Calculated properties

compound & symmetry & system & theory & result \\
\hline
Sc$_2$FeRh & #123 & - & DFT (r2SCAN) & imaginary part of the interband dielectric function at 3 eV 10; imaginary part of the interband dielectric function at 5 eV 12 \\
Cs2Cu3AcF12 & R-3m & - & DFT (r2SCAN) & N(E$_F$) with SOC 0.04 per eV per atom \\
HgSO4·3H2O & Cc & - & r²SCAN+rVV10 & H–O nearest-neighbor distance 0.98 angstrom; S–O nearest-neighbor distance 1.48 angstrom; Hg–O nearest-neighbor distance 2.26 angstrom \\
La$_4$FeGa$_3$O$_{12}$ & #2 & - & r²SCAN+U & Bader partial charge averaged over La sites 2.15 e; Bader partial charge averaged over Fe sites 1.91 e; Bader partial charge averaged over Ga sites 2.00 e; Bader partial charge averaged over O sites -1.38 e \\
LiInSnO$_4$ & #74 & - & DFT (r2SCAN) & conduction-band density-of-states effective mass 0.34 mₑ; effective density of states at the conduction band edge at 300 K 5e+18 cm⁻³; energy separation to the next conduction band 3.08 eV; hole effective mass m$_h$* 2.9 mₑ; density of states effective mass of holes 12 mₑ; effective DOS N$_v$ (T = 300 K) 9.9e+20 cm⁻³ \\
MgZr$_3$N & #63 & - & DFT (r2SCAN) & C44 79.3 GPa; C55 73.0 GPa; C66 58.2 GPa \\
K$_3$LiAs$_2$O$_7$ & #20 & - & DFT (r2SCAN) & atomic volume 16 Å3/atom \\
Sr$_2$Ni$_4$GeP$_3$ & #99 & - & DFT (r2SCAN) & R(450 nm) 33 %; R(550 nm) 45 %; R(633 nm) 55 %; R(650 nm) 57 % \\
GdCuO$_2$ & #166 & - & DFT (r2SCAN) & m$_e$* in the ab plane 0.77 mₑ; m$_e$*[001] 2.0 mₑ \\
Fe$_6$Ni$_5$Zn & #65 & - & DFT (r2SCAN) & maximum ρλ over the transport axes 12.1 ×10⁻¹⁶ Ω m²; transport spin polarisation 57 % \\
AgZnAl$_{14}$ & #38 & - & DFT (r2SCAN) & atomic volume 16 Å3/atom \\
BaRuGe$_3$ & #107 & 99Ru Mössbauer spectroscopy & DFT (r2SCAN) & isomeric shift of ruthenium referred to Ru metal -0.34 mm/s; signed quadrupole coupling constant (QCC) of Ru 0.30 mm/s; electric field gradient V$_{zz}$ at Ru 3.83 ×10²¹ V/m²; EFG asymmetry parameter η at the Ru site 0.00 \\
Ca8AuZn2 & Cm & - & DFT (r2SCAN) & Bader partial charge averaged over Ca sites 1.08 e; Bader partial charge averaged over Au sites -2.97 e; Bader partial charge averaged over Zn sites -2.71 e \\
Na2Pb3Cl8 & C2/m & - & r²SCAN+rVV10 shifted to the HSE06 gap & E$_{onset}$ (direct absorption, α = 1/μm) 4.49 eV; calculated absorption threshold measured from the band-gap energy 0.11 eV; E$_{onset}$ (direct absorption, α = 10/μm) 4.92 eV; optical absorption coefficient for vertical transitions at a wavelength of 589 nm 0.00 per μm; ideal solar cell efficiency η (thickness L = 0.5 μm, direct absorption) 0.0 % \\
GaCr$_4$S$_8$ & #216 & - & DFT (r2SCAN) & 4s orbital population per Ga atom (occupied states) 1.0; centre of gravity of the occupied Ga 4s states with respect to the Fermi energy -8.41 eV; 4p orbital population per Ga atom (occupied states) 1.6; 3d orbital population per Cr atom (occupied states) 4.7; centre of gravity of the occupied Cr 3d states with respect to the Fermi energy -2.29 eV; 3p orbital population per S atom (occupied states) 4.6 \\
Ag$_5$S & #65 & - & DFT (r2SCAN) & atomic volume 17 Å3/atom \\